Calculated properties

CuZr2Si4 (Cmcm, no. 63), (0 0 1) face, d_slab = 5.5 Å by r2SCAN meta-GGA => N(E) within ~0.2 eV of E_F 0.521 states/eV per atom
beta-Nb2C, (10-10) face, d_slab = 15.6 Å by rev-vdW-DF2 => N(E) within ~0.2 eV of E_F 0.531 states/eV per atom
ordered W0.6Mo0.4Ge0.4Si1.6 (C2/m, no. 12), (1 1 0) face, d_slab = 7.8 Å by OFR2 => N(E) within ~0.2 eV of E_F 0.450 states/eV per atom
Ge9C (Cm, no. 8), (0 1 0) face, d_slab = 5.8 Å by HSE06 hybrid DFT => N(E) within ~0.2 eV of E_F 0.239 states/eV per atom
SnCu2Te3 (Imm2, no. 44), (1 0 0) face, d_slab = 8.6 Å by DFT-LDA => N(E) within ~0.2 eV of E_F 0.613 states/eV per atom
VMoS3Se (Pm, no. 6), 2D slab, 2 monolayers by DFT-LDA => N(E) within ~0.2 eV of E_F 0.595 states/eV per atom
In4La5Sr (P4/mmm, no. 123), (1 1 0) face, d_slab = 5.5 Å by r²SCAN+D3(BJ)-ATM+SOC => N(E) within ~0.2 eV of E_F 0.960 states/eV per atom
CuNiPd (I4mm, no. 107), (1 1 0) face, d_slab = 9.4 Å by DFT (PBEsol) => N(E) within ~0.2 eV of E_F 1.502 states/eV per atom, DOS spin polarization near E_F -67.80 %, maximum spin magnetic moment on a single atom 0.688 μ_B
TcCs2Br6 (Fm-3m, no. 225) by DFT (PBEsol) => N(E) within ~0.2 eV of E_F 1.384 states/eV per atom
AlZn2Cu5, (100) thin film, ~7 Å slab cut parallel to {110} of the tetragonal parent structure, with Ga occupying the outermost Al sites by GAM (remark: doubtful) => N(E) within ~0.2 eV of E_F 0.369 states/eV per atom
Au2PdLa3Mg3 (P-62m, no. 189), (10-10) face, d_slab = 20.1 Å by DFT (PBEsol) => N(E) within ~0.2 eV of E_F 0.880 states/eV per atom
Y3Au4Ga2 (C2/m) by DFT (PBEsol) => N(E) within ~0.2 eV of E_F 0.488 states/eV per atom, Hill-averaged shear modulus G_H 43.30 GPa, E_Hill 113.9 GPa, Poisson's ratio ν_H in the Hill approximation 0.316, v_L (polycrystal) 3.852 km s⁻¹, transverse sound velocity v_t of the polycrystalline aggregate 2.000 km s⁻¹